First-principles data

1. MnPd2Sn3 (P-4m2, no. 115): r2SCAN meta-GGA enthalpy of formation -0.36 eV/atom
2. S3SrTa (Pma2, no. 28): r2SCAN+rVV10 magnetic moment per atom 0.00 μB per atom
3. AlZr2 (I4/mmm, no. 139): r2SCAN meta-GGA enthalpy of formation -0.27 eV/atom
4. Al3Mo2 (P-3m1, no. 164): r2SCAN meta-GGA enthalpy of formation -0.02 eV/atom
5. KPbPt2 (R-3m, no. 166): r2SCAN+rVV10 enthalpy of formation -0.11 eV/atom
6. Au3Nb4Os2Ta6 (Cmmm, no. 65): r2SCAN meta-GGA magnetic moment per atom 0.00 μB per atom
7. Ba(SCN)2 (C2/c): r2SCAN meta-GGA crystal density 2.75 g/cm³, energy above the lowest-energy combination of other phases 135 meV/atom, E_coh 5.27 eV/atom
8. Ba2Mn2SnAs4 (P-4m2): r2SCAN+rVV10 largest local moment 3.90 Bohr magnetons, magnetization 0.00 T, E(lowest non-FM order) − E(FM) -457.7 meV per magnetic atom
9. LiMnS2 (Pnnm, no. 58): r2SCAN meta-GGA largest local moment 3.59 Bohr magnetons, magnetization 0.00 T, E(lowest non-FM order) − E(FM) -20 meV per magnetic atom
10. CrGaO6W (Pbcn, no. 60): r2SCAN+U average volume per atom 10.2 Å³/atom
11. AlLi3P2 (Ibam, no. 72): GGA-PBE enthalpy of formation -0.76 eV/atom
12. Ga9Gd2Ir2Ru3 (I4/mmm, no. 139): r2SCAN meta-GGA magnetic moment per atom 1.00 μB per atom
13. Ba2Eu2OP2 (I4/mmm, no. 139): r2SCAN+rVV10 (remark: the magnetic order is undecided) magnetic moment per atom 1.99 μB per atom
14. LaYPd6 (P63/mmc): r2SCAN meta-GGA calculated electronic band gap 0.00 eV
15. AuIn3Lu3Pt2 (P-62m, no. 189), spin polarization neglected: r2SCAN meta-GGA calculated electronic band gap 0.00 eV
16. Al3Rh2 (P-3m1, no. 164): r2SCAN meta-GGA average volume per atom 15.3 Å³/atom